Computed values

Task: estimate the r2SCAN+rVV10 result for CrAuTe₂ in R3̄m.
Answer: shear modulus 15.6 GPa, Young's modulus 42.9 GPa, Poisson ratio 0.37, density 7.54 g/cm³, hydrostatic bulk modulus 47.2 GPa and universal anisotropy index 9.0

Q: What does DFT (r2SCAN) give for AlInSc₆ in P4/mmm?
A: The shear modulus is 44.0 GPa, the Young's modulus is 108 GPa, the Poisson ratio is 0.23, the density is 3.79 g/cm³, the hydrostatic bulk modulus is 66.1 GPa and the universal anisotropy index is 0.20.